Calculated properties

MoZr2CuN4 (P1) by DFT-r2SCAN → volume per atom 12.4 Å3/atom
Sn8Ir6Fe4Ta7Ti (P-42_1m) by DFT-r2SCAN → calculated band gap 0.00 eV